HSE06 gives a neutral N vacancy in Ba3SnN [Pm-3m] (40-atom cell, from the pure elements) (remark: doubtful: it includes the strain energy of another functional's geometry) an energy of formation of -2.36 eV.

r2SCAN+D4 gives a (0 0 1)-oriented tetragonal AuAl surface [No. 129] (5.3 Å film) a workfunction of 4.48 eV.

HSE06 predicts that neutral V$_\text{Ge}$ (site 1 of 2) in monoclinic Ge$_2$Si$_3$C$_3$ [No. 6] (32-atom cell, from the pure elements) (remark: doubtful: it includes the strain energy of another functional's geometry) has an energy of formation of -0.34 eV.

PBEsol gives neutral V$_\text{As}$ in triclinic Ba$_5$As$_2$ [No. 2] (28-atom cell) a density of states within about 0.4 eV of the Fermi energy of 1.060 states/eV per atom.

revTPSS gives monoclinic BaSiSe$_3$ [No. 12] a calculated maximum bandgap in the neighbourhood of the Fermi energy of 2.325 eV and a calculated energy of the lowest unoccupied state relative to the highest occupied state of 2.325 eV.

HSE06 predicts that a (1 0 1)-oriented tetragonal BaPbCl$_4$ surface [No. 123] (8.2 Å film) has a CBM depth below vacuum of 3.17 eV.

HSE06 predicts that a neutral H interstitial in Ru5Si3 [P63/mcm] (32-atom cell, Ru-rich) (remark: doubtful: it includes the strain energy of another functional's geometry) has an energy of formation of -0.10 eV.

r2SCAN gives Ni5Pt3Pd6Al2 [C2] a calculated bandgap energy of 0.00 eV.